First-principles data

compound & case & method & remark & ε(+2/+1) − E_VBM, 4H-SiC [eV] & ε(+1/0) − E_VBM, 4H-SiC [eV] \\
\hline
N on Si's site with added H near the interface of nitrided SiO2 on 4H-SiC(11-20) & site 2.3 Å into 4H-SiC from slab interface 1 & TASK & one site in one model; a metastable level in HSE06; the passivant doesn't stay bonded at the defect; includes a wider rearrangement of the stack; its depth differs with its charge; the same calculation in HSE06 missed its lab check & 1.06 & 0.25 \\